## Ag5(SeO4)F2 [Amm2, no. 38]
r2SCAN results
shortest Se–O distance: 1.68 angstrom
shortest Ag–F distance: 2.32 angstrom

## CaNi2(PO4)2 [C2/c, no. 15]
r2SCAN+U results
shortest P–O distance: 1.51 angstrom
shortest Ni–O distance: 1.97 angstrom
shortest Ca–O distance: 2.27 angstrom

## Y2RuIrAl [Imm2, no. 44]
r2SCAN results
shortest Ru–Al distance: 2.52 angstrom
shortest Ir–Al distance: 2.54 angstrom
shortest Y–Ir distance: 2.97 angstrom

## RbFeMo2O8 [P-3]
r2SCAN+U results
shortest Mo–O distance: 1.72 angstrom
shortest Fe–O distance: 2.00 angstrom
shortest Rb–O distance: 3.07 angstrom

## Y6PSe3S2 [C2/m, no. 12]
r2SCAN results
shortest Y–P distance: 2.72 angstrom
shortest Y–S distance: 2.76 angstrom
shortest Y–Se distance: 2.92 angstrom

## BaCuTe2Se4 [I-42m, no. 121]
r2SCAN+rVV10 results
shortest Cu–Se distance: 2.41 angstrom
shortest Te–Se distance: 2.78 angstrom
shortest Ba–Se distance: 3.40 angstrom

## C14H40Si6 [P-1]
r2SCAN+rVV10 results
shortest C–H distance: 1.09 angstrom
shortest Si–H distance: 1.49 angstrom
shortest Si–C distance: 1.87 angstrom

## NiRh9Pt2 [P4/mmm, no. 123]
r2SCAN results
shortest Ni–Rh distance: 2.64 angstrom
smallest rhodium–rhodium separation d_min: 2.64 angstrom
shortest Rh–Pt distance: 2.70 angstrom

## ScMoB2 [Amm2, no. 38]
r2SCAN results
smallest boron–boron separation d_min: 1.82 angstrom
shortest Mo–B distance: 2.30 angstrom
shortest Sc–B distance: 2.46 angstrom

## La8GaAl2 [C2/m, no. 12]
r2SCAN results
shortest La–Ga distance: 3.15 angstrom
shortest La–Al distance: 3.27 angstrom

## LiBaBiS3 [Pnma]
r2SCAN results
shortest Li–S distance: 2.43 angstrom
shortest Bi–S distance: 2.78 angstrom
shortest Ba–S distance: 3.18 angstrom

## C3H5KN2O5 [Pnnm]
r2SCAN+rVV10 results
shortest O–H distance: 0.97 angstrom
shortest N–H distance: 1.01 angstrom
shortest C–O distance: 1.23 angstrom
shortest K–O distance: 2.67 angstrom

## merwinite (Ca3MgSi2O8)
r2SCAN results
shortest Si–O distance: 1.61 angstrom
shortest Mg–O distance: 2.00 angstrom
shortest Ca–O distance: 2.22 angstrom

## MnSnO3 [C2/c, no. 15]
r2SCAN+U results
shortest Sn–O distance: 1.99 angstrom
shortest Mn–O distance: 2.06 angstrom

## BaRh5As2 [Immm, no. 71]
r2SCAN results
shortest Rh–As distance: 2.35 angstrom
shortest Ba–As distance: 3.30 angstrom

## Y2Ni3RuP4 [P-4m2, no. 115]
r2SCAN results
shortest Ni–P distance: 2.25 angstrom
shortest Ru–P distance: 2.36 angstrom
shortest Y–P distance: 2.97 angstrom